Compound, Space group, Case, Functional, Result, measured
La2Co4InGa3, "P-4m2, tetragonal", +1% [001] uniaxial strain, r2SCAN meta-GGA, mean ε_trans -0.369 %, -
ordered Hg0.6Zn0.4Se, "Cm, monoclinic", -, HSE06 hybrid DFT, ΔEf -0.52 eV atom⁻¹, -
Rb2PdF3Cl, "Amm2, orthorhombic", in the unit cell of K2PdF3Cl, HSE06 hybrid DFT, theoretical smallest direct gap 3.470 eV, -
GeSe2, "P4_12_12, tetragonal", -, vdW-DF3-opt1, ΔEf -0.15 eV atom⁻¹, "GeSe2 (phase not stated): formation enthalpy = -0.322 eV/atom (single crystal, 298.15 K, mean of two discrepant calorimetric methods, uncertainty 12 kJ/mol, fluorine combustion)"